Computed values

1. amorphous In<sub>2</sub>O<sub>3</sub>, In atom (bonded to 4 O and 1 H; to 5 O without the defect; 1.86 Å from the defect) at interstitial H (charge -1; as H on metal; nearest metals In at 1.8 Å, In at 1.9 Å, In at 2.8 Å, In at 2.9 Å and In at 3.5 Å): HSE06 on r2SCAN geometries (remark: such values missed their lab check, which had only other elements; a learned potential made the glass; usually not the lowest form at this charge) C_Q(¹¹⁵In) -213 MHz
2. slab model of the monoclinic ZrO<sub>2</sub> (110) surface (P21/c, free-standing, 8 cation layers), with 3 HF taken up on each face per 39 Å² cell: r2SCAN+rVV10 (remark: not checked against measurements) interlayer separation Δz between cation planes 1 and 2 (plane 1 at the surface, two-face average) 1.587 Å, interlayer separation Δz between cation planes 2 and 3 (plane 1 at the surface, two-face average) 2.069 Å, interlayer separation Δz between cation planes 3 and 4 (plane 1 at the surface, two-face average) 1.557 Å, interlayer separation Δz between cation planes 4 and 5 (plane 1 at the surface, two-face average) 2.092 Å
3. bare W(110), reaction [C6H13S]* + HfCl4 → Cl* + [C6H13S]HfCl3 at a full inhibitor layer of hexanethiol (bound by HexSH → C6H13S* + ½ H2; 6.1 per nm²), 1.48 nm² cell: r2SCAN+rVV10 (remark: an unconfirmed saddle) Hf–S distance between the reacting atoms in the transition state 2.72 Å, Hf–Cl distance between the reacting atoms in the transition state 3.89 Å, Cl–W distance between the reacting atoms in the transition state 3.47 Å, S–W distance between the reacting atoms in the transition state 2.55 Å
4. surface reaction SiHCl<sub>3</sub>_ads → SiCl<sub>3</sub>_ads + H_ads on single-crystal Rh(111): rev-vdW-DF2 (remark: this method missed its lab check; it probably has a faster way to split; no saddle, as the path falls straight to the products) forward barrier on the proposed reaction coordinate, measured from the adsorbed reactant 0.10 eV, energy of the highest point on the proposed path relative to the gas-phase reactant -0.44 eV
5. 6R-CaGe2 (space group R-3m), r2SCAN structure: HSE06 + Boltzmann transport with a constant relaxation time (remark: the same calculation in r2SCAN missed its lab check on Hall coefficients for a constant mean free path; the mean Hall coefficient's sign depends on the scattering that is assumed) ordinary low-field Hall coefficient R<sub>H</sub> for B ∥ a at 295 K (negative for electrons) 49.9 ×10⁻¹⁰ m³/C, ordinary Hall resistivity per unit field ρ<sub>H</sub>/B at 295 K for weak B along c (negative for electron-like conduction) 6.92 ×10⁻¹⁰ m³/C, ordinary R<sub>H</sub> at 295 K (low-field limit, directional average, negative if electron-like) 35.6 ×10⁻¹⁰ m³/C
6. t-HfO<sub>2</sub> (112) slab in vacuum (P42/nmc, 12 cation layers), indexed on a 3.6 × 3.6 × 5.2 Å cell, bare, held to its symmetry: one-shot HSE06 on r2SCAN+rVV10 orbitals and geometries (remark: this method missed its lab check; keeps its phase only while its symmetry is held; the k-mesh can miss a band edge) mean bulk-based ionization potential (IP) of the top and bottom surfaces 6.85 eV
7. the reaction AlH(CH3)2Cl* → AlH(CH3)Cl* + CH3* on Al-terminated θ-CuAl2(001): optB88-vdW//rev-vdW-DF2 (remark: the same calculation in rev-vdW-DF2 missed its lab check; an adsorbate has partly split) reaction barrier measured from the adsorbed reactant 0.48 eV
8. gas-phase ion-pair formation e⁻ + GeMe2F2 → GeMe2F⁺ + F⁻ + e⁻: CCSD(T)//ωB97X-D3(BJ) (remark: not checked against measurements) thermodynamic threshold (T = 0 K) 9.51 eV